DFT results

We ran r²SCAN+D3(BJ) on NbMoVS6 (Cm) and found that its DOS near EF (about ±0.2 eV) is 0.355 states/eV per atom. When AlLa6Te2 (P-62m) is calculated with PET-MAD-S 1.6 (machine-learned potential), the V/N is 32.5 Å³ per atom.